First-principles data

Task: estimate the PET-OMat-S (machine-learned potential) result for C2PdY (#38).
Answer: bulk modulus 131 GPa